Calculated properties

compound & space group & system & functional & result & measured \\
\hline
MoTaTe4 & P-6m2 & -2% biaxial strain in the (0001) plane & rev-vdW-DF2 & cell parameter a 3.534 Å; lattice constant c 14.07 Å; ρ 8.595 g/cm^3; average nearest-neighbor distance 2.756 Å; minimum distance from Te to its nearest neighbors 2.731 Å; longest Te–neighbour distance in the first coordination sphere 2.781 Å & - \\
trigonal GaSc2N3 & P-3m1, trigonal & - & PBEsol & cell parameter a 3.124 Å; lattice constant c 7.492 Å; ρ 5.288 g/cm^3; average nearest-neighbor distance 2.183 Å & - \\
NiFe & C2/m & -1.5% biaxial strain in the (001) plane & PBEsol & cell parameter a 8.075 Å; b-axis lattice constant 2.440 Å; lattice constant c 4.372 Å; ρ 8.945 g/cm^3; average nearest-neighbor distance 2.390 Å; minimum distance from Fe to its nearest neighbors 2.390 Å & unstrained NiFe (tetrataenite, P4/mmm): density 8.275 g/cm³ (calculated from cell) \\
monoclinic ordered Ta0.5Nb0.5C & Cm, monoclinic & -0.5% uniaxial strain along [001] & PBEsol & cell parameter a 16.34 Å; b-axis lattice constant 3.147 Å; lattice constant c 5.414 Å; ρ 11.29 g/cm^3; average nearest-neighbor distance 2.211 Å; minimum distance from C to its nearest neighbors 2.204 Å & - \\